rhombohedral Sn2AsS (space group R-3m)
functional: r2SCAN meta-GGA
Sn 5s partial density of states at the Fermi level per eV per Sn atom: 0.24
Sn 5p partial density of states at the Fermi level per eV per Sn atom: 0.23
As 4s partial density of states at the Fermi level per eV per As atom: 0.020
As 4p partial density of states at the Fermi level per eV per As atom: 0.50
S 3p partial density of states at the Fermi level per eV per S atom: 0.43